DFT results

[r²SCAN+rVV10] RbGd2CuTe4 [Cmcm]: density = 6.26 g/cm³, ΔE vs. competing phases = -6 meV atom⁻¹, cohesive energy (E_coh) = 4.28 eV atom⁻¹